HSE06 on r2SCAN geometries run on a-InGaZnO (In:Ga:Zn = 2:1:1), O atom (bonded to 2 In and 2 Zn; 2.88 Å from the defect) at an O vacancy holding one H (charge -1; as H on metal; the missing O was bonded to 2 In and 1 Ga; nearest metals In at 1.9 Å, Ga at 2.1 Å, In at 2.3 Å, Zn at 2.7 Å and Zn at 3.2 Å) (remark: such values missed their lab check; a learned potential made the glass; it may ionize in a larger cell; metals trap two of the electrons, and in HSE06 such forms are almost never as stable as charge +1) finished: quadrupole coupling C_Q of ¹⁷O = 2.04 MHz
r2SCAN meta-GGA run on (2̄01) twinning interface in monoclinic HfO₂ (remark: not checked against measurements) finished: grain boundary energy = 1.540 J/m², excess volume per area = 0.60 Å
ωB97X-D3(BJ) run on gaseous VO2(OH)⁺, doublet, cation of: hydroxodioxovanadium finished: shortest V-O distance (center to ligand) = 1.527 Å, longest V-O distance (center to ligand) = 1.717 Å, smallest O-V-O angle = 103 degrees, largest O-V-O angle = 113 degrees
r2SCAN meta-GGA run on hexagonal La₂O₃, N_O-V_La, most stable geometry for each charge state (remark: the supercell may bias an open shell's anisotropy; not checked against measurements) finished: slope of the formation energy with tensile biaxial strain in the (001) plane (charge +1, Fermi level at the valence band top) = 113 meV/%, slope of the formation energy with tensile strain under uniaxial stress along [100] (charge +1, Fermi level at the valence band top, minimum over orientations) = 11 meV/%, slope of the formation energy with tensile strain under uniaxial stress along [100] (charge +1, Fermi level at the valence band top, maximum over orientations) = 27 meV/%
scalar-relativistic r2SCAN run on F + Bi system (two neutral atoms in free space), lowest state identified, spin-unrestricted SCF (remark: spin-contaminated, so the true ground state's may differ) finished: net number of unpaired spins (0.35 Å apart) = 0.00
rev-vdW-DF2 run on clean Si(001)-2×1, band of the antisymmetric Si-H stretch of SiH2 bonded to Si (mixed with the Si-H stretch of SiH2 bonded to Ge and Si; one mode per cell) at the reacting site after the step Si2H6(g) → Si2H5* + H* (at the two atoms of one dimer (bare Si and bare Ge)), 2.4 nm² cell (remark: the product may have lower forms) finished: mean length of the stretching bonds = 1.496 Å
rev-vdW-DF2 + harmonic transition-state theory run on outward diffusion of H at the Al-terminated RuAl(100) surface, 1.4 H atoms/nm², from its most stable site 2.15 to 4.3 Å deep to that up to 2.15 Å deep, no tunneling (remark: not checked against measurements) finished: log10 of the rate constant in s⁻¹ (200 °C) = 11.1, log10 of the rate constant in s⁻¹ (300 °C) = 11.5, log10 of the rate constant in s⁻¹ (400 °C) = 11.8
HSE06 on r2SCAN+rVV10 geometries run on brookite TiO₂ with 2 Lu substituting for Ti and 1 O vacancy per 16 formula units, most stable of the configurations tested, unstressed, P1 space group (remark: not checked against measurements; the brookite cell's phonons weren't tested; 4f levels left out) finished: calculated band gap = 4.19 eV